Computed values

Calculations on randomly placed Ru atoms on Al sites in Al3 Ru2 (space group No. 139) (3.0 defects per 100 lattice sites, i.e. 5% of the Al sublattice, static lattice, directionally averaged) with PBEsol + Kubo-Greenwood (remark: not checked against measurements; over 15% unsure, as the sampled cells differ; run without spin, though such a defect may be magnetic) yield a residual resistivity of 117 μΩ cm and a residual resistivity per defect concentration of 39 μΩ cm per % of sites.
Calculations on the reaction (Cp)* → CHCHCHCHCH* on Si-terminated hexagonal MoSi2(10-11) with optB88-vdW//rev-vdW-DF2 (remark: not checked against measurements) yield a reaction energy (each species adsorbed separately) of -0.59 eV.